{"formula": "InGaZnO4 in the amorphous state", "case": "Ga atom (bonded to 4 O; 3.94 Å from the defect) at an O vacancy with one H 2.3 Å away (charge -1; as H on metal; the missing O was bonded to 3 In and 1 Ga; the metals nearest to the vacant site are In at 1.9 Å, In at 1.9 Å, Ga at 2.1 Å, In at 2.6 Å and Ga at 3.6 Å)", "xc": "r2SCAN", "remark": "such values missed their lab check; a learned potential made the glass; it may ionize in a larger cell; metals trap two of the electrons, and in HSE06 such forms are almost never as stable as charge +1", "⁷¹Ga quadrupole coupling C_Q (eQV_zz/h) [MHz]": -15.8, "EFG tensor asymmetry": 0.80}
{"formula": "amorphous In-Ga oxide (In:Ga = 1:2)", "case": "Ga atom (bonded to 5 O at 1.86 to 2.02 Å), defect-free, quenched sample 3", "xc": "HSE06 on r2SCAN geometries", "remark": "such values missed their lab check; a learned potential made the glass", "⁷¹Ga quadrupole coupling C_Q (eQV_zz/h) [MHz]": 27.1}